compound & case & method & remark & result \\
\hline
gas-phase reaction InH2(CF3) → InH(CF3) + H & - & a collision-limit estimate on ωB97M(2)//PBE0-D3(BJ) & not checked against measurements & upper bound on log10(k∞/s⁻¹) at 200 °C -16.5; upper bound on log10(k∞/s⁻¹) at 300 °C -10.8; upper bound on log10(k∞/s⁻¹) at 400 °C -6.7 \\
gas-phase reaction GaCl2(NHtBu) → GaCl2 + NHtBu & - & a collision-limit estimate on PBE0-D3(BJ) & not checked against measurements & upper bound on log10(k∞/s⁻¹) at 200 °C -16.4; upper bound on log10(k∞/s⁻¹) at 300 °C -10.1; upper bound on log10(k∞/s⁻¹) at 400 °C -5.7 \\
gas-phase reaction [Cu(OEt)]2 → 2 Cu(OEt) & - & a collision-limit estimate on CCSD(T)//PBE0-D3(BJ) & not checked against measurements & upper bound on log10(k∞/s⁻¹) at 200 °C -8.2; upper bound on log10(k∞/s⁻¹) at 300 °C -3.4; upper bound on log10(k∞/s⁻¹) at 400 °C 0.0 \\
gas-phase reaction ReF4 → ReF3 + F & - & a collision-limit estimate on r²SCAN-D4//PBE0-D3(BJ) & not checked against measurements & upper bound on log10(k∞/s⁻¹) at 200 °C -35.6; upper bound on log10(k∞/s⁻¹) at 300 °C -26.4; upper bound on log10(k∞/s⁻¹) at 400 °C -20.0 \\
gas-phase reaction HfHCl3 → HfCl3 + H & - & a collision-limit estimate on ωB97M-V//PBE0-D3(BJ) & not checked against measurements & upper bound on log10(k∞/s⁻¹) at 200 °C -18.9; upper bound on log10(k∞/s⁻¹) at 300 °C -12.8; upper bound on log10(k∞/s⁻¹) at 400 °C -8.5 \\
the gas-phase reaction SH2 → SH + H & - & a collision-limit estimate on ωB97M-V//PBE0-D3(BJ) & not checked against measurements & upper bound on log10(k∞/s⁻¹) at 200 °C -26.0; upper bound on log10(k∞/s⁻¹) at 300 °C -18.6; upper bound on log10(k∞/s⁻¹) at 400 °C -13.4 \\
gas-phase reaction SbCl2(NEt2) → SbCl2 + NEt2 & - & a collision-limit estimate on r²SCAN-D4//PBE0-D3(BJ) & not checked against measurements & upper bound on log10(k∞/s⁻¹) at 200 °C -3.9; upper bound on log10(k∞/s⁻¹) at 300 °C 0.2; upper bound on log10(k∞/s⁻¹) at 400 °C 3.0 \\
the gas-phase reaction W(NtBu)2(OH)2 → W(NtBu)2(OH) + OH & - & a collision-limit estimate on CCSD(T)//PBE0-D3(BJ) & not checked against measurements & upper bound on log10(k∞/s⁻¹) at 200 °C -32.3; upper bound on log10(k∞/s⁻¹) at 300 °C -23.4; upper bound on log10(k∞/s⁻¹) at 400 °C -17.1 \\
gas-phase reaction Pt(acnac)2 → Pt(acnac) + acnac & acnac: 4-methylamino-3-penten-2-onato & a collision-limit estimate on ωB97M-V//PBE0-D3(BJ) & not checked against measurements & upper bound on log10(k∞/s⁻¹) at 200 °C -28.9; upper bound on log10(k∞/s⁻¹) at 300 °C -20.0; upper bound on log10(k∞/s⁻¹) at 400 °C -13.7 \\
gas-phase reaction SnBr → Sn + Br & - & a collision-limit estimate on CCSD(T)//PBE0-D3(BJ) & not checked against measurements; spin-orbit coupling is treated only roughly & upper bound on log10(k∞/s⁻¹) at 200 °C -19.8; upper bound on log10(k∞/s⁻¹) at 300 °C -14.0; upper bound on log10(k∞/s⁻¹) at 400 °C -9.8 \\
the gas-phase reaction Al(CH2SiMe3)Cl2 → AlCl2 + CH2SiMe3 & - & a collision-limit estimate on CCSD(T)//PBE0-D3(BJ) & not checked against measurements & upper bound on log10(k∞/s⁻¹) at 200 °C -19.4; upper bound on log10(k∞/s⁻¹) at 300 °C -12.5; upper bound on log10(k∞/s⁻¹) at 400 °C -7.7 \\
gas-phase reaction Mg(iPrCp)2 → Mg(iPrCp) + iPrCp & - & a collision-limit estimate on r²SCAN-D4//PBE0-D3(BJ) & not checked against measurements & upper bound on log10(k∞/s⁻¹) at 200 °C -13.7; upper bound on log10(k∞/s⁻¹) at 300 °C -7.6; upper bound on log10(k∞/s⁻¹) at 400 °C -3.2 \\
gas-phase reaction [InMe2(vinyl)]2 → 2 InMe2(vinyl) & - & a collision-limit estimate on PBE0-D3(BJ) & not checked against measurements & upper bound on log10(k∞/s⁻¹) at 200 °C 10.7; upper bound on log10(k∞/s⁻¹) at 300 °C 12.2 \\
gas-phase reaction BH2(OSiMe3) → BH2 + OSiMe3 & - & a collision-limit estimate on ωB97M(2)//PBE0-D3(BJ) & not checked against measurements & upper bound on log10(k∞/s⁻¹) at 200 °C -52.1; upper bound on log10(k∞/s⁻¹) at 300 °C -39.7; upper bound on log10(k∞/s⁻¹) at 400 °C -31.0 \\
gas-phase reaction MoCpEt(CO)3 → MoEt(CO)3 + Cp & - & a collision-limit estimate on ωB97M-V//PBE0-D3(BJ) & not checked against measurements & upper bound on log10(k∞/s⁻¹) at 200 °C -21.8; upper bound on log10(k∞/s⁻¹) at 300 °C -14.3; upper bound on log10(k∞/s⁻¹) at 400 °C -9.1 \\
the gas-phase reaction In(dmap)3 → In(dmap)2 + dmap & dmap: 1-dimethylamino-2-propoxo & a collision-limit estimate on r²SCAN-D4//PBE0-D3(BJ) & not checked against measurements & upper bound on log10(k∞/s⁻¹) at 200 °C -11.6; upper bound on log10(k∞/s⁻¹) at 300 °C -5.7; upper bound on log10(k∞/s⁻¹) at 400 °C -1.6 \\
gas-phase reaction Cu(nacnac)(PF3) → Cu(nacnac) + PF3 & nacnac: N,N'-dimethyl-2,4-pentanediiminato & a collision-limit estimate on ωB97M-V//PBE0-D3(BJ) & not checked against measurements & upper bound on log10(k∞/s⁻¹) at 200 °C 5.6; upper bound on log10(k∞/s⁻¹) at 300 °C 7.8; upper bound on log10(k∞/s⁻¹) at 400 °C 9.4 \\
gas-phase reaction Mg(acac)2(py) → Mg(acac)2 + pyridine & acac: acetylacetonato, py: pyridine & a collision-limit estimate on r²SCAN-D4//PBE0-D3(BJ) & not checked against measurements & upper bound on log10(k∞/s⁻¹) at 200 °C 11.3; upper bound on log10(k∞/s⁻¹) at 300 °C 12.5 \\
gas-phase reaction AsMe2(NHMe) → AsMe2 + NHMe & - & a collision-limit estimate on r²SCAN-D4//PBE0-D3(BJ) & not checked against measurements & upper bound on log10(k∞/s⁻¹) at 200 °C -7.2; upper bound on log10(k∞/s⁻¹) at 300 °C -2.6; upper bound on log10(k∞/s⁻¹) at 400 °C 0.6 \\
gas-phase reaction Mg(C5Me5)2 → Mg(C5Me5) + C5Me5 & - & a collision-limit estimate on ωB97M-V//PBE0-D3(BJ) & not checked against measurements & upper bound on log10(k∞/s⁻¹) at 200 °C -14.2; upper bound on log10(k∞/s⁻¹) at 300 °C -7.9; upper bound on log10(k∞/s⁻¹) at 400 °C -3.5 \\
the gas-phase reaction AlEt3(thf) → AlEt3 + THF & thf: tetrahydrofuran & a collision-limit estimate on CCSD(T)//PBE0-D3(BJ) & not checked against measurements & upper bound on log10(k∞/s⁻¹) at 200 °C 7.8; upper bound on log10(k∞/s⁻¹) at 300 °C 9.7; upper bound on log10(k∞/s⁻¹) at 400 °C 11.1 \\
the gas-phase reaction BaCl2 → BaCl + Cl & - & a collision-limit estimate on CCSD(T)//PBE0-D3(BJ) & not checked against measurements & upper bound on log10(k∞/s⁻¹) at 200 °C -36.6; upper bound on log10(k∞/s⁻¹) at 300 °C -27.5; upper bound on log10(k∞/s⁻¹) at 400 °C -21.1 \\
gas-phase reaction La(dmae)3 → La(dmae)2 + dmae & dmae: 2-dimethylaminoethoxo & a collision-limit estimate on r²SCAN-D4//PBE0-D3(BJ) & not checked against measurements; the functionals disagree widely & upper bound on log10(k∞/s⁻¹) at 200 °C -31.0; upper bound on log10(k∞/s⁻¹) at 300 °C -21.9; upper bound on log10(k∞/s⁻¹) at 400 °C -15.5 \\
gas-phase reaction [Sc(NEtMe)3]2 → 2 Sc(NEtMe)3 & - & a collision-limit estimate on ωB97M(2)//PBE0-D3(BJ) & not checked against measurements & upper bound on log10(k∞/s⁻¹) at 200 °C -7.2; upper bound on log10(k∞/s⁻¹) at 300 °C -2.3; upper bound on log10(k∞/s⁻¹) at 400 °C 1.1 \\